Relaxed structures from a DFT study of an ordered alloy with Cd on 1 of 8 In sites in InP (F-43m); neutral In7CdP8 cell of symmetry F-43m, in shear on (111) along [11-2]

They can include metastable forms, forms that only their symmetry keeps from distorting, and reference structures, such as a clean host or a free molecule. Many lattices were held, and may come from another functional.

The crystal with its guest (In7CdP8), relaxed in r2SCAN with the lattice free:
{"group": "R3m", "cell": {"a": 8.343, "c": 20.437}, "sites": [["Cd", "3a", 0, 0, 0], ["In", "3a", 0, 0, 0.5], ["In", "9b", 0.0028, 0.5014, 0.9993], ["In", "9b", 0.1681, 0.3362, 0.834], ["P", "3a", 0, 0, 0.1245], ["P", "3a", 0, 0, 0.6253], ["P", "9b", 0.0012, 0.5006, 0.6251], ["P", "9b", 0.167, 0.3341, 0.4582]]}

The crystal with its guest (In7CdP8), relaxed in r2SCAN with its shear strain held at 1.4% and its other strains free:
{"group": "Cm", "cell": {"a": 14.384, "b": 8.365, "c": 8.392, "beta": 125.56}, "sites": [["Cd", "2a", 0.4997, 0.5, 0.9993], ["In", "2a", 0.0021, 0.5, 0.0019], ["In", "2a", 0.4976, 0.5, 0.4974], ["In", "2a", 0.4999, 0, 0.4999], ["In", "4b", 0.2499, 0.2521, 0.4976], ["In", "4b", 0.2499, 0.252, 0.0018], ["P", "2a", 0.3748, 0, 0.6255], ["P", "2a", 0.3749, 0, 0.1245], ["P", "2a", 0.3757, 0.5, 0.6265], ["P", "2a", 0.3758, 0.5, 0.1252], ["P", "4b", 0.1246, 0.2492, 0.1248], ["P", "4b", 0.1255, 0.2494, 0.6256]]}

The crystal with its guest (In7CdP8), relaxed in r2SCAN with its shear strain held at 3.5% and its other strains free:
{"group": "Cm", "cell": {"a": 14.286, "b": 8.393, "c": 8.464, "beta": 125.99}, "sites": [["Cd", "2a", 0.4991, 0.5, 0.9982], ["In", "2a", 0.0019, 0.5, 0.0016], ["In", "2a", 0.4972, 0.5, 0.4968], ["In", "2a", 0.4998, 0, 0.4996], ["In", "4b", 0.2496, 0.252, 0.4972], ["In", "4b", 0.2496, 0.2519, 0.0012], ["P", "2a", 0.375, 0, 0.6259], ["P", "2a", 0.3752, 0, 0.1252], ["P", "2a", 0.3761, 0.5, 0.6268], ["P", "2a", 0.3762, 0.5, 0.1262], ["P", "4b", 0.1247, 0.2493, 0.1252], ["P", "4b", 0.1258, 0.2494, 0.6262]]}

The crystal with its guest (In7CdP8), relaxed in r2SCAN with its shear strain held at 7% and its other strains free:
{"group": "Cm", "cell": {"a": 14.132, "b": 8.447, "c": 8.584, "beta": 126.84}, "sites": [["Cd", "2a", 0.4981, 0.5, 0.9965], ["In", "2a", 0.0019, 0.5, 0.0013], ["In", "2a", 0.4966, 0.5, 0.4961], ["In", "2a", 0.4996, 0, 0.4994], ["In", "4b", 0.2492, 0.2518, 0.4966], ["In", "4b", 0.2493, 0.2516, 0.0006], ["P", "2a", 0.3754, 0, 0.6264], ["P", "2a", 0.3756, 0, 0.1262], ["P", "2a", 0.3766, 0.5, 0.627], ["P", "2a", 0.377, 0.5, 0.1276], ["P", "4b", 0.1247, 0.2493, 0.1255], ["P", "4b", 0.1264, 0.2495, 0.627]]}

The crystal with its guest (In7CdP8), relaxed in r2SCAN with its shear strain held at 10.5% and its other strains free:
{"group": "Cm", "cell": {"a": 13.988, "b": 8.506, "c": 8.703, "beta": 127.78}, "sites": [["Cd", "2a", 0.4973, 0.5, 0.9956], ["In", "2a", 0.0018, 0.5, 0.0011], ["In", "2a", 0.4962, 0.5, 0.4956], ["In", "2a", 0.4994, 0, 0.4991], ["In", "4b", 0.2488, 0.2515, 0.4962], ["In", "4b", 0.249, 0.2513, 0.0001], ["P", "2a", 0.3757, 0, 0.6267], ["P", "2a", 0.3761, 0, 0.1268], ["P", "2a", 0.3771, 0.5, 0.6271], ["P", "2a", 0.3776, 0.5, 0.1288], ["P", "4b", 0.1247, 0.2494, 0.1256], ["P", "4b", 0.1269, 0.2495, 0.6277]]}

The crystal with its guest (In7CdP8), relaxed in r2SCAN with its shear strain held at 14% and its other strains free:
{"group": "Cm", "cell": {"a": 13.857, "b": 8.566, "c": 8.82, "beta": 128.79}, "sites": [["Cd", "2a", 0.4967, 0.5, 0.9949], ["In", "2a", 0.0015, 0.5, 0.0007], ["In", "2a", 0.496, 0.5, 0.4953], ["In", "2a", 0.4992, 0, 0.4989], ["In", "4b", 0.2485, 0.2514, 0.4959], ["In", "4b", 0.2487, 0.2512, 0.9998], ["P", "2a", 0.376, 0, 0.6268], ["P", "2a", 0.3763, 0, 0.1274], ["P", "2a", 0.3777, 0.5, 0.6272], ["P", "2a", 0.3782, 0.5, 0.1299], ["P", "4b", 0.1246, 0.2496, 0.1255], ["P", "4b", 0.1275, 0.2496, 0.6283]]}

The crystal with its guest (In7CdP8), relaxed in r2SCAN with its shear strain held at 17.5% and its other strains free:
{"group": "Cm", "cell": {"a": 13.739, "b": 8.623, "c": 8.939, "beta": 129.86}, "sites": [["Cd", "2a", 0.4961, 0.5, 0.9945], ["In", "2a", 0.0009, 0.5, 0.0002], ["In", "2a", 0.4957, 0.5, 0.495], ["In", "2a", 0.499, 0, 0.4986], ["In", "4b", 0.2481, 0.2514, 0.4956], ["In", "4b", 0.2483, 0.2512, 0.9994], ["P", "2a", 0.3763, 0, 0.6269], ["P", "2a", 0.3766, 0, 0.1277], ["P", "2a", 0.3785, 0.5, 0.6275], ["P", "2a", 0.379, 0.5, 0.131], ["P", "4b", 0.1245, 0.2498, 0.1254], ["P", "4b", 0.1281, 0.2497, 0.6289]]}

The crystal with its guest (In7CdP8), relaxed in r2SCAN with its shear strain held at 21% and its other strains free:
{"group": "Cm", "cell": {"a": 13.63, "b": 8.681, "c": 9.056, "beta": 130.97}, "sites": [["Cd", "2a", 0.4957, 0.5, 0.9944], ["In", "2a", 0.0003, 0.5, 0.9999], ["In", "2a", 0.4954, 0.5, 0.4945], ["In", "2a", 0.4987, 0, 0.4983], ["In", "4b", 0.2478, 0.2513, 0.999], ["In", "4b", 0.2478, 0.2515, 0.4953], ["P", "2a", 0.3766, 0, 0.627], ["P", "2a", 0.3767, 0, 0.1281], ["P", "2a", 0.3793, 0.5, 0.6279], ["P", "2a", 0.3796, 0.5, 0.1318], ["P", "4b", 0.1245, 0.2501, 0.1253], ["P", "4b", 0.1288, 0.2498, 0.6294]]}

The crystal with its guest (In7CdP8), relaxed in r2SCAN with its shear strain held at 24.5% and its other strains free:
{"group": "Cm", "cell": {"a": 13.535, "b": 8.737, "c": 9.172, "beta": 132.16}, "sites": [["Cd", "2a", 0.495, 0.5, 0.9941], ["In", "2a", 0, 0.5, 0.9997], ["In", "2a", 0.4949, 0.5, 0.4945], ["In", "2a", 0.4985, 0, 0.4981], ["In", "4b", 0.2473, 0.2512, 0.9987], ["In", "4b", 0.2474, 0.2513, 0.495], ["P", "2a", 0.3771, 0, 0.6271], ["P", "2a", 0.3772, 0, 0.1283], ["P", "2a", 0.3799, 0.5, 0.628], ["P", "2a", 0.3801, 0.5, 0.1328], ["P", "4b", 0.1245, 0.25, 0.1251], ["P", "4b", 0.1295, 0.2497, 0.6299]]}

The crystal with its guest (In7CdP8), relaxed in r2SCAN with its shear strain held at 28% and its other strains free:
{"group": "Cm", "cell": {"a": 13.457, "b": 8.785, "c": 9.292, "beta": 133.36}, "sites": [["Cd", "2a", 0.4939, 0.5, 0.9933], ["In", "2a", 0.4942, 0.5, 0.4939], ["In", "2a", 0.4983, 0, 0.4981], ["In", "2a", 0.4998, 0, 0.9996], ["In", "4b", 0.2468, 0.251, 0.9984], ["In", "4b", 0.2468, 0.2511, 0.4946], ["P", "2a", 0.3779, 0, 0.6275], ["P", "2a", 0.378, 0, 0.129], ["P", "2a", 0.3805, 0.5, 0.6279], ["P", "2a", 0.3805, 0.5, 0.1336], ["P", "4b", 0.1245, 0.2499, 0.1249], ["P", "4b", 0.1304, 0.2497, 0.6306]]}

The crystal with its guest (In7CdP8), relaxed in r2SCAN with its shear strain held at 31.5% and its other strains free:
{"group": "Cm", "cell": {"a": 13.394, "b": 8.825, "c": 9.414, "beta": 134.57}, "sites": [["Cd", "2a", 0.4926, 0.5, 0.9924], ["In", "2a", 0.4932, 0.5, 0.4932], ["In", "2a", 0.4982, 0, 0.4982], ["In", "2a", 0.4993, 0, 0.9992], ["In", "4b", 0.246, 0.2509, 0.4939], ["In", "4b", 0.2461, 0.2509, 0.9981], ["P", "2a", 0.3789, 0, 0.628], ["P", "2a", 0.379, 0, 0.1302], ["P", "2a", 0.381, 0.5, 0.6279], ["P", "2a", 0.3812, 0.5, 0.1345], ["P", "4b", 0.1247, 0.2498, 0.1248], ["P", "4b", 0.1315, 0.2495, 0.6316]]}

The crystal with its guest (In7CdP8), relaxed in r2SCAN with its shear strain held at 35% and its other strains free:
{"group": "Cm", "cell": {"a": 13.308, "b": 8.856, "c": 9.306, "beta": 134.2}, "sites": [["Cd", "2a", 0.0002, 0, 0.0093], ["In", "2a", 0.0002, 0, 0.5024], ["In", "2a", 0.0002, 0.5, 0.5082], ["In", "2a", 0.5, 0, 0.0013], ["In", "4b", 0.248, 0.2508, 0.0031], ["In", "4b", 0.2523, 0.2492, 0.507], ["P", "2a", 0.2462, 0.5, 0.8643], ["P", "2a", 0.2486, 0, 0.8686], ["P", "2a", 0.2511, 0.5, 0.3707], ["P", "2a", 0.2537, 0, 0.3716], ["P", "4b", 0.4997, 0.2504, 0.8747], ["P", "4b", 0.4999, 0.2494, 0.367]]}

The crystal with its guest (In7CdP8), relaxed in r2SCAN with its shear strain held at 38.5% and its other strains free:
{"group": "Cm", "cell": {"a": 13.212, "b": 8.874, "c": 9.077, "beta": 132.95}, "sites": [["Cd", "2a", 0.0007, 0, 0.0117], ["In", "2a", 0.0002, 0.5, 0.0027], ["In", "2a", 0.0003, 0, 0.5028], ["In", "2a", 0.0004, 0.5, 0.5096], ["In", "4b", 0.248, 0.2506, 0.0041], ["In", "4b", 0.2528, 0.2493, 0.5088], ["P", "2a", 0.2452, 0.5, 0.8622], ["P", "2a", 0.2478, 0, 0.8663], ["P", "2a", 0.2512, 0.5, 0.3696], ["P", "2a", 0.2542, 0, 0.3712], ["P", "4b", 0.4995, 0.2506, 0.8742], ["P", "4b", 0.4997, 0.2492, 0.3647]]}

The crystal with its guest (In7CdP8), relaxed in r2SCAN with its shear strain held at 45.5% and its other strains free:
{"group": "Cm", "cell": {"a": 13.077, "b": 8.845, "c": 8.662, "beta": 130.44}, "sites": [["Cd", "2a", 0.0025, 0, 0.0205], ["In", "2a", 0.0001, 0, 0.5034], ["In", "2a", 0.0001, 0.5, 0.5118], ["In", "2a", 0.001, 0.5, 0.0094], ["In", "4b", 0.2469, 0.2505, 0.0062], ["In", "4b", 0.2547, 0.2495, 0.5158], ["P", "2a", 0.242, 0.5, 0.8534], ["P", "2a", 0.2448, 0, 0.8579], ["P", "2a", 0.2531, 0.5, 0.3685], ["P", "2a", 0.2567, 0, 0.3711], ["P", "4b", 0.4986, 0.2489, 0.3555], ["P", "4b", 0.4996, 0.251, 0.8745]]}

The crystal with its guest (In7CdP8), relaxed in r2SCAN with its shear strain held at 42% and its other strains free:
{"group": "Cm", "cell": {"a": 13.132, "b": 8.876, "c": 8.86, "beta": 131.69}, "sites": [["Cd", "2a", 0.0018, 0, 0.0159], ["In", "2a", 0.0001, 0.5, 0.5098], ["In", "2a", 0.0004, 0, 0.5031], ["In", "2a", 0.0004, 0.5, 0.0057], ["In", "4b", 0.2474, 0.2509, 0.0048], ["In", "4b", 0.2539, 0.2496, 0.512], ["P", "2a", 0.2437, 0.5, 0.8579], ["P", "2a", 0.2465, 0, 0.8631], ["P", "2a", 0.2519, 0.5, 0.3685], ["P", "2a", 0.2554, 0, 0.3717], ["P", "4b", 0.4992, 0.2492, 0.3607], ["P", "4b", 0.4995, 0.2507, 0.8746]]}

The crystal with its guest (In7CdP8), relaxed in PBEsol with the lattice free:
{"group": "F-43m", "cell": {"a": 11.737}, "sites": [["Cd", "4d", 0.25, 0.25, 0.75], ["In", "4c", 0.25, 0.25, 0.25], ["In", "24f", 0, 0, 0.2524], ["P", "16e", 0.1247, 0.1247, 0.1247], ["P", "16e", 0.126, 0.126, 0.626]]}

The crystal with its guest (In7CdP8), relaxed in PBEsol with its shear strain held at 1.4% and its other strains free:
{"group": "Cm", "cell": {"a": 14.309, "b": 8.316, "c": 8.349, "beta": 125.54}, "sites": [["Cd", "2a", 0.4997, 0.5, 0.9994], ["In", "2a", 0.0021, 0.5, 0.0019], ["In", "2a", 0.4973, 0.5, 0.4971], ["In", "2a", 0.4998, 0, 0.4996], ["In", "4b", 0.2498, 0.2523, 0.4972], ["In", "4b", 0.2498, 0.2523, 0.0019], ["P", "2a", 0.3748, 0, 0.6257], ["P", "2a", 0.3748, 0, 0.1245], ["P", "2a", 0.3763, 0.5, 0.6283], ["P", "2a", 0.3764, 0.5, 0.1248], ["P", "4b", 0.1241, 0.2482, 0.1243], ["P", "4b", 0.1256, 0.2493, 0.6258]]}

The crystal with its guest (In7CdP8), relaxed in PBEsol with its shear strain held at 3.5% and its other strains free:
{"group": "Cm", "cell": {"a": 14.21, "b": 8.349, "c": 8.42, "beta": 125.99}, "sites": [["Cd", "2a", 0.4992, 0.5, 0.9984], ["In", "2a", 0.002, 0.5, 0.0016], ["In", "2a", 0.497, 0.5, 0.4967], ["In", "2a", 0.4997, 0, 0.4995], ["In", "4b", 0.2496, 0.2523, 0.4969], ["In", "4b", 0.2496, 0.2522, 0.0014], ["P", "2a", 0.3749, 0, 0.6259], ["P", "2a", 0.375, 0, 0.125], ["P", "2a", 0.3767, 0.5, 0.6285], ["P", "2a", 0.3768, 0.5, 0.1257], ["P", "4b", 0.1241, 0.2483, 0.1246], ["P", "4b", 0.1259, 0.2494, 0.6263]]}

The crystal with its guest (In7CdP8), relaxed in PBEsol with its shear strain held at 7% and its other strains free:
{"group": "Cm", "cell": {"a": 14.055, "b": 8.402, "c": 8.538, "beta": 126.83}, "sites": [["Cd", "2a", 0.4982, 0.5, 0.9966], ["In", "2a", 0.002, 0.5, 0.0014], ["In", "2a", 0.4965, 0.5, 0.4959], ["In", "2a", 0.4996, 0, 0.4993], ["In", "4b", 0.2492, 0.252, 0.4964], ["In", "4b", 0.2493, 0.2519, 0.0008], ["P", "2a", 0.3753, 0, 0.6265], ["P", "2a", 0.3756, 0, 0.126], ["P", "2a", 0.3772, 0.5, 0.6285], ["P", "2a", 0.3775, 0.5, 0.1271], ["P", "4b", 0.1242, 0.2483, 0.125], ["P", "4b", 0.1265, 0.2494, 0.6271]]}

The crystal with its guest (In7CdP8), relaxed in PBEsol with its shear strain held at 10.5% and its other strains free:
{"group": "Cm", "cell": {"a": 13.911, "b": 8.462, "c": 8.655, "beta": 127.76}, "sites": [["Cd", "2a", 0.4973, 0.5, 0.9954], ["In", "2a", 0.002, 0.5, 0.0013], ["In", "2a", 0.496, 0.5, 0.4953], ["In", "2a", 0.4994, 0, 0.4991], ["In", "4b", 0.2488, 0.2518, 0.496], ["In", "4b", 0.249, 0.2516, 0.0003], ["P", "2a", 0.3757, 0, 0.6269], ["P", "2a", 0.376, 0, 0.1268], ["P", "2a", 0.3776, 0.5, 0.6286], ["P", "2a", 0.3781, 0.5, 0.1283], ["P", "4b", 0.1242, 0.2483, 0.1251], ["P", "4b", 0.1269, 0.2494, 0.6278]]}

The crystal with its guest (In7CdP8), relaxed in PBEsol with its shear strain held at 14% and its other strains free:
{"group": "Cm", "cell": {"a": 13.778, "b": 8.52, "c": 8.772, "beta": 128.77}, "sites": [["Cd", "2a", 0.4967, 0.5, 0.9949], ["In", "2a", 0.0016, 0.5, 0.0008], ["In", "2a", 0.4958, 0.5, 0.495], ["In", "2a", 0.4991, 0, 0.4987], ["In", "4b", 0.2484, 0.2517, 0.4956], ["In", "4b", 0.2486, 0.2515, 0.9998], ["P", "2a", 0.376, 0, 0.6271], ["P", "2a", 0.3763, 0, 0.1272], ["P", "2a", 0.3783, 0.5, 0.6289], ["P", "2a", 0.3788, 0.5, 0.1294], ["P", "4b", 0.1241, 0.2485, 0.1251], ["P", "4b", 0.1275, 0.2495, 0.6284]]}

The crystal with its guest (In7CdP8), relaxed in PBEsol with its shear strain held at 17.5% and its other strains free:
{"group": "Cm", "cell": {"a": 13.66, "b": 8.579, "c": 8.889, "beta": 129.85}, "sites": [["Cd", "2a", 0.4962, 0.5, 0.9946], ["In", "2a", 0.0009, 0.5, 0.0002], ["In", "2a", 0.4955, 0.5, 0.4948], ["In", "2a", 0.4988, 0, 0.4984], ["In", "4b", 0.248, 0.2517, 0.4953], ["In", "4b", 0.2482, 0.2516, 0.9996], ["P", "2a", 0.3762, 0, 0.627], ["P", "2a", 0.3765, 0, 0.1276], ["P", "2a", 0.3791, 0.5, 0.6293], ["P", "2a", 0.3796, 0.5, 0.1305], ["P", "4b", 0.1241, 0.2488, 0.125], ["P", "4b", 0.1282, 0.2496, 0.629]]}

The crystal with its guest (In7CdP8), relaxed in PBEsol with its shear strain held at 21% and its other strains free:
{"group": "Cm", "cell": {"a": 13.551, "b": 8.636, "c": 9.003, "beta": 130.98}, "sites": [["Cd", "2a", 0.4957, 0.5, 0.9943], ["In", "2a", 0.0003, 0.5, 0.9998], ["In", "2a", 0.4951, 0.5, 0.4944], ["In", "2a", 0.4986, 0, 0.4982], ["In", "4b", 0.2476, 0.2517, 0.4949], ["In", "4b", 0.2478, 0.2515, 0.9992], ["P", "2a", 0.3766, 0, 0.6271], ["P", "2a", 0.3769, 0, 0.128], ["P", "2a", 0.3799, 0.5, 0.6296], ["P", "2a", 0.3803, 0.5, 0.1314], ["P", "4b", 0.1241, 0.249, 0.1248], ["P", "4b", 0.1289, 0.2496, 0.6296]]}

The crystal with its guest (In7CdP8), relaxed in PBEsol with its shear strain held at 24.5% and its other strains free:
{"group": "Cm", "cell": {"a": 13.456, "b": 8.693, "c": 9.118, "beta": 132.17}, "sites": [["Cd", "2a", 0.4952, 0.5, 0.9941], ["In", "2a", 0, 0.5, 0.9998], ["In", "2a", 0.4944, 0.5, 0.4938], ["In", "2a", 0.4984, 0, 0.4983], ["In", "4b", 0.2472, 0.2516, 0.4947], ["In", "4b", 0.2473, 0.2515, 0.9989], ["P", "2a", 0.3771, 0, 0.6273], ["P", "2a", 0.3774, 0, 0.1285], ["P", "2a", 0.3805, 0.5, 0.6297], ["P", "2a", 0.3809, 0.5, 0.132], ["P", "4b", 0.1241, 0.2491, 0.1246], ["P", "4b", 0.1295, 0.2495, 0.63]]}

The crystal with its guest (In7CdP8), relaxed in PBEsol with its shear strain held at 28% and its other strains free:
{"group": "Cm", "cell": {"a": 13.373, "b": 8.742, "c": 9.234, "beta": 133.37}, "sites": [["Cd", "2a", 0.4942, 0.5, 0.9935], ["In", "2a", 0.4935, 0.5, 0.4931], ["In", "2a", 0.4982, 0, 0.4982], ["In", "2a", 0.4999, 0, 0.9997], ["In", "4b", 0.2465, 0.2514, 0.4942], ["In", "4b", 0.2468, 0.2513, 0.9985], ["P", "2a", 0.3779, 0, 0.6278], ["P", "2a", 0.3782, 0, 0.1292], ["P", "2a", 0.381, 0.5, 0.6298], ["P", "2a", 0.3814, 0.5, 0.1327], ["P", "4b", 0.1243, 0.2491, 0.1246], ["P", "4b", 0.1303, 0.2494, 0.6306]]}

The crystal with its guest (In7CdP8), relaxed in PBEsol with its shear strain held at 31.5% and its other strains free:
{"group": "Cm", "cell": {"a": 13.303, "b": 8.784, "c": 9.353, "beta": 134.58}, "sites": [["Cd", "2a", 0.4928, 0.5, 0.9925], ["In", "2a", 0.4925, 0.5, 0.4924], ["In", "2a", 0.498, 0, 0.4981], ["In", "2a", 0.4994, 0, 0.9993], ["In", "4b", 0.2458, 0.2511, 0.4935], ["In", "4b", 0.246, 0.2511, 0.998], ["P", "2a", 0.3791, 0, 0.6285], ["P", "2a", 0.3794, 0, 0.1302], ["P", "2a", 0.3816, 0.5, 0.6299], ["P", "2a", 0.3819, 0.5, 0.1337], ["P", "4b", 0.1245, 0.2488, 0.1246], ["P", "4b", 0.1314, 0.2492, 0.6315]]}

The crystal with its guest (In7CdP8), relaxed in PBEsol with its shear strain held at 38.5% and its other strains free:
{"group": "Cm", "cell": {"a": 13.113, "b": 8.83, "c": 9.004, "beta": 132.94}, "sites": [["Cd", "2a", 0.0009, 0, 0.0122], ["In", "2a", 0.0002, 0, 0.5026], ["In", "2a", 0.0002, 0.5, 0.5101], ["In", "2a", 0.0004, 0.5, 0.0039], ["In", "4b", 0.2477, 0.2509, 0.0041], ["In", "4b", 0.253, 0.2491, 0.5098], ["P", "2a", 0.2467, 0.5, 0.8621], ["P", "2a", 0.2478, 0, 0.8656], ["P", "2a", 0.2512, 0.5, 0.3694], ["P", "2a", 0.2529, 0, 0.369], ["P", "4b", 0.4995, 0.2488, 0.3639], ["P", "4b", 0.4996, 0.2514, 0.8747]]}

The crystal with its guest (In7CdP8), relaxed in PBEsol with its shear strain held at 42% and its other strains free:
{"group": "Cm", "cell": {"a": 13.04, "b": 8.811, "c": 8.79, "beta": 131.7}, "sites": [["Cd", "2a", 0.0019, 0, 0.0167], ["In", "2a", 0, 0, 0.5027], ["In", "2a", 0, 0.5, 0.5095], ["In", "2a", 0.0008, 0.5, 0.0099], ["In", "4b", 0.2466, 0.2513, 0.0047], ["In", "4b", 0.2545, 0.2488, 0.5142], ["P", "2a", 0.2451, 0.5, 0.8565], ["P", "2a", 0.2461, 0, 0.8615], ["P", "2a", 0.2524, 0.5, 0.3695], ["P", "2a", 0.2542, 0, 0.3685], ["P", "4b", 0.4989, 0.2488, 0.358], ["P", "4b", 0.4997, 0.2511, 0.8757]]}

The crystal with its guest (In7CdP8), relaxed in PBEsol with its shear strain held at 35% and its other strains free:
{"group": "Cm", "cell": {"a": 13.209, "b": 8.815, "c": 9.234, "beta": 134.18}, "sites": [["Cd", "2a", 0.0005, 0, 0.0095], ["In", "2a", 0.0004, 0, 0.5026], ["In", "2a", 0.4998, 0, 0.0014], ["In", "2a", 0.5, 0, 0.5086], ["In", "4b", 0.2478, 0.2512, 0.003], ["In", "4b", 0.2525, 0.2493, 0.5075], ["P", "2a", 0.2475, 0.5, 0.8644], ["P", "2a", 0.2487, 0, 0.8687], ["P", "2a", 0.2509, 0.5, 0.3699], ["P", "2a", 0.2523, 0, 0.3701], ["P", "4b", 0.4998, 0.2513, 0.8751], ["P", "4b", 0.4999, 0.249, 0.3667]]}

The crystal with its guest (In7CdP8), relaxed in RPBE with the lattice free:
{"group": "F-43m", "cell": {"a": 12.026}, "sites": [["Cd", "4a", 0, 0, 0], ["In", "4b", 0, 0, 0.5], ["In", "24g", 0.0022, 0.25, 0.25], ["P", "16e", 0.1247, 0.1247, 0.1247], ["P", "16e", 0.1253, 0.1253, 0.6253]]}

The crystal with its guest (In7CdP8), relaxed in RPBE with its shear strain held at 1.4% and its other strains free:
{"group": "Cm", "cell": {"a": 14.663, "b": 8.522, "c": 8.555, "beta": 125.54}, "sites": [["Cd", "2a", 0.4997, 0.5, 0.9994], ["In", "2a", 0.0022, 0.5, 0.002], ["In", "2a", 0.4974, 0.5, 0.4972], ["In", "2a", 0.4999, 0, 0.4998], ["In", "4b", 0.2498, 0.2522, 0.4974], ["In", "4b", 0.2498, 0.2521, 0.0018], ["P", "2a", 0.3749, 0, 0.6256], ["P", "2a", 0.3749, 0, 0.1247], ["P", "2a", 0.3756, 0.5, 0.6262], ["P", "2a", 0.3757, 0.5, 0.1254], ["P", "4b", 0.1247, 0.2495, 0.125], ["P", "4b", 0.1255, 0.2494, 0.6257]]}

The crystal with its guest (In7CdP8), relaxed in RPBE with its shear strain held at 3.5% and its other strains free:
{"group": "Cm", "cell": {"a": 14.562, "b": 8.553, "c": 8.628, "beta": 125.99}, "sites": [["Cd", "2a", 0.4992, 0.5, 0.9984], ["In", "2a", 0.0021, 0.5, 0.0018], ["In", "2a", 0.497, 0.5, 0.4967], ["In", "2a", 0.4998, 0, 0.4996], ["In", "4b", 0.2496, 0.252, 0.0013], ["In", "4b", 0.2497, 0.2521, 0.4972], ["P", "2a", 0.375, 0, 0.6258], ["P", "2a", 0.3751, 0, 0.1251], ["P", "2a", 0.376, 0.5, 0.6265], ["P", "2a", 0.3761, 0.5, 0.1263], ["P", "4b", 0.1248, 0.2496, 0.1252], ["P", "4b", 0.1258, 0.2495, 0.6261]]}

The crystal with its guest (In7CdP8), relaxed in RPBE with its shear strain held at 7% and its other strains free:
{"group": "Cm", "cell": {"a": 14.407, "b": 8.605, "c": 8.752, "beta": 126.83}, "sites": [["Cd", "2a", 0.4982, 0.5, 0.9967], ["In", "2a", 0.0021, 0.5, 0.0016], ["In", "2a", 0.4964, 0.5, 0.4959], ["In", "2a", 0.4996, 0, 0.4995], ["In", "4b", 0.2493, 0.2519, 0.4967], ["In", "4b", 0.2493, 0.2517, 0.0007], ["P", "2a", 0.3754, 0, 0.6263], ["P", "2a", 0.3755, 0, 0.126], ["P", "2a", 0.3765, 0.5, 0.6266], ["P", "2a", 0.3768, 0.5, 0.1277], ["P", "4b", 0.1248, 0.2496, 0.1256], ["P", "4b", 0.1263, 0.2495, 0.6268]]}

The crystal with its guest (In7CdP8), relaxed in RPBE with its shear strain held at 10.5% and its other strains free:
{"group": "Cm", "cell": {"a": 14.263, "b": 8.661, "c": 8.875, "beta": 127.75}, "sites": [["Cd", "2a", 0.4974, 0.5, 0.9956], ["In", "2a", 0.0021, 0.5, 0.0014], ["In", "2a", 0.4961, 0.5, 0.4954], ["In", "2a", 0.4994, 0, 0.4991], ["In", "4b", 0.2489, 0.2516, 0.4963], ["In", "4b", 0.249, 0.2514, 0.0002], ["P", "2a", 0.3757, 0, 0.6267], ["P", "2a", 0.3759, 0, 0.1267], ["P", "2a", 0.377, 0.5, 0.6267], ["P", "2a", 0.3774, 0.5, 0.1289], ["P", "4b", 0.1248, 0.2497, 0.1257], ["P", "4b", 0.1268, 0.2495, 0.6275]]}

The crystal with its guest (In7CdP8), relaxed in RPBE with its shear strain held at 14% and its other strains free:
{"group": "Cm", "cell": {"a": 14.131, "b": 8.718, "c": 8.997, "beta": 128.75}, "sites": [["Cd", "2a", 0.4969, 0.5, 0.9951], ["In", "2a", 0.0017, 0.5, 0.001], ["In", "2a", 0.4958, 0.5, 0.4951], ["In", "2a", 0.4992, 0, 0.4988], ["In", "4b", 0.2486, 0.2515, 0.496], ["In", "4b", 0.2487, 0.2514, 0.9998], ["P", "2a", 0.3759, 0, 0.6267], ["P", "2a", 0.3762, 0, 0.1272], ["P", "2a", 0.3776, 0.5, 0.6268], ["P", "2a", 0.3781, 0.5, 0.1301], ["P", "4b", 0.1247, 0.2499, 0.1256], ["P", "4b", 0.1273, 0.2496, 0.6281]]}

The crystal with its guest (In7CdP8), relaxed in RPBE with its shear strain held at 17.5% and its other strains free:
{"group": "Cm", "cell": {"a": 14.015, "b": 8.774, "c": 9.119, "beta": 129.83}, "sites": [["Cd", "2a", 0.4965, 0.5, 0.995], ["In", "2a", 0.0012, 0.5, 0.0006], ["In", "2a", 0.4955, 0.5, 0.4949], ["In", "2a", 0.499, 0, 0.4986], ["In", "4b", 0.2482, 0.2515, 0.4957], ["In", "4b", 0.2483, 0.2513, 0.9995], ["P", "2a", 0.3762, 0, 0.6267], ["P", "2a", 0.3765, 0, 0.1275], ["P", "2a", 0.3783, 0.5, 0.6271], ["P", "2a", 0.3788, 0.5, 0.1311], ["P", "4b", 0.1246, 0.2501, 0.1255], ["P", "4b", 0.1279, 0.2497, 0.6286]]}

The crystal with its guest (In7CdP8), relaxed in RPBE with its shear strain held at 21% and its other strains free:
{"group": "Cm", "cell": {"a": 13.905, "b": 8.829, "c": 9.24, "beta": 130.93}, "sites": [["Cd", "2a", 0.4962, 0.5, 0.9947], ["In", "2a", 0.0008, 0.5, 0.0003], ["In", "2a", 0.4949, 0.5, 0.4942], ["In", "2a", 0.4989, 0, 0.4986], ["In", "4b", 0.2478, 0.2514, 0.4953], ["In", "4b", 0.248, 0.2512, 0.9991], ["P", "2a", 0.3766, 0, 0.627], ["P", "2a", 0.3769, 0, 0.1282], ["P", "2a", 0.3789, 0.5, 0.6273], ["P", "2a", 0.3793, 0.5, 0.1319], ["P", "4b", 0.1246, 0.2502, 0.1253], ["P", "4b", 0.1284, 0.2496, 0.6291]]}

The crystal with its guest (In7CdP8), relaxed in RPBE with its shear strain held at 24.5% and its other strains free:
{"group": "Cm", "cell": {"a": 13.818, "b": 8.879, "c": 9.364, "beta": 132.1}, "sites": [["Cd", "2a", 0.4955, 0.5, 0.9943], ["In", "2a", 0.0006, 0.5, 0.0002], ["In", "2a", 0.4942, 0.5, 0.4937], ["In", "2a", 0.4987, 0, 0.4985], ["In", "4b", 0.2474, 0.2513, 0.495], ["In", "4b", 0.2475, 0.2511, 0.9988], ["P", "2a", 0.3772, 0, 0.6272], ["P", "2a", 0.3775, 0, 0.1288], ["P", "2a", 0.3795, 0.5, 0.6273], ["P", "2a", 0.3798, 0.5, 0.1327], ["P", "4b", 0.1246, 0.2502, 0.1252], ["P", "4b", 0.1291, 0.2495, 0.6297]]}
